First-principles data

WC run on Y₃ScC₂Te₂ [P3m1, No. 156], on the lattice of Y3ScC2Se2 finished: electronic density of states near the Fermi level (within about 0.2 eV) = 0.161 states/eV per atom
DFT (r2SCAN) run on Sc₂AsO [R3̄m, No. 166] finished: electronic density of states near the Fermi level (within about 0.2 eV) = 0.413 states/eV per atom, ⟨vF⟩ = 4.553 10⁵ m/s, ħω_p (directional average) = 4.058 eV, intraband plasma energy for polarisation parallel to the basal plane = 3.893 eV, ωp ∥ c = 4.368 eV, ρ × λ (directional average) = 14.43 10⁻¹⁶ Ω m²
HISS run on PtBiTe [Pmn21] finished: electronic density of states near the Fermi level (within about 0.2 eV) = 0.413 states/eV per atom
r2SCAN+SOC run on Hf₄SiC₂As [P6̄m2, No. 187], on the lattice of Ti4SiC2As finished: electronic density of states near the Fermi level (within about 0.2 eV) = 0.288 states/eV per atom
DFT (r2SCAN) run on B8 AlAs finished: electronic density of states near the Fermi level (within about 0.2 eV) = 0.155 states/eV per atom, ⟨vF⟩ = 7.129 10⁵ m/s, ħω_p (directional average) = 3.632 eV, intraband plasma energy for polarisation parallel to the basal plane = 3.326 eV, ωp ∥ c = 4.178 eV, ρ × λ (directional average) = 33.34 10⁻¹⁶ Ω m²
DFT (LDA) run on TiRhCuGa [F4̄3m, No. 216], +2.4% biaxial strain in the (111) plane, other dimensions held finished: electronic density of states near the Fermi level (within about 0.2 eV) = 0.840 states/eV per atom, ⟨vF⟩ = 2.745 10⁵ m/s
rev-vdW-DF2 run on Mo₂N [Pnnm, No. 58] finished: electronic density of states near the Fermi level (within about 0.2 eV) = 0.641 states/eV per atom
DFT (LDA) run on PbWF6 [P312] (remark: doubtful: it relaxed to a cell whose proportions differ from the given one's by over 8%) finished: electronic density of states near the Fermi level (within about 0.2 eV) = 1.532 states/eV per atom
TM run on Nb₂CuCS₂ [P3m1, No. 156], -1.5% biaxial strain in the (11-20) plane finished: electronic density of states near the Fermi level (within about 0.2 eV) = 0.261 states/eV per atom
DFT (LDA) run on La₂GaNiB₂N₂ [P4̄m2, No. 115] finished: electronic density of states near the Fermi level (within about 0.2 eV) = 0.325 states/eV per atom
DFT (LDA) run on Ba₂MgPd [R3m, No. 160] finished: electronic density of states near the Fermi level (within about 0.2 eV) = 0.693 states/eV per atom, ⟨vF⟩ = 3.377 10⁵ m/s
hybrid DFT (HSE06) run on Mn₂CoGe [F4̄3m, No. 216] finished: electronic density of states near the Fermi level (within about 0.2 eV) = 0.164 states/eV per atom, spin polarisation of the electronic states near the Fermi level = 65.71 %, largest local spin magnetic moment μ_spin = 3.984 μB
DFT-PBEsol run on GaCu₃ [Pm3̄m, No. 221] finished: electronic density of states near the Fermi level (within about 0.2 eV) = 0.289 states/eV per atom, ⟨vF⟩ = 10.93 10⁵ m/s
hybrid DFT (HSE06) run on Ti₃VIn₂ [P4/mmm, No. 123], at 10 GPa finished: electronic density of states near the Fermi level (within about 0.2 eV) = 0.328 states/eV per atom
HSE03 run on L12 TiRh₃, -1.5% uniaxial strain along [111] finished: electronic density of states near the Fermi level (within about 0.2 eV) = 0.646 states/eV per atom, ⟨vF⟩ = 5.293 10⁵ m/s, energy relative to the unstrained structure = 4.460 meV/atom, axial stress under uniaxial loading (tensile positive) = -7.020 GPa
WC+SOC run on MgAuZn₂ [I4/mmm, No. 139] finished: electronic density of states near the Fermi level (within about 0.2 eV) = 0.213 states/eV per atom, ⟨vF⟩ = 10.26 10⁵ m/s